DFT results

TaCo3 (P6_3/mmc, #194), (0001) slab, film thickness 8.2 Å by SOGGA (remark: doubtful: it includes the strain energy of another functional's geometry) → surface energy 3.1 J m⁻²
Pd7Ag5 (Pmm2), Pt substituting for Pd (site 1 of 5), 1 in 21 by DFT-LDA → N(E) within ~0.4 eV of EF 0.868 states/eV per atom
Ca2AsH (P4/nmm, #129), (100) slab, film thickness 8.7 Å by DFT (PBEsol) → electron affinity 1.7 eV
HfMnPd6 (P4/mmm), neutral Pd-on-Mn antisite, 32-atom cell, from the pure elements by DFT (PBEsol) → defect formation energy 0.8 eV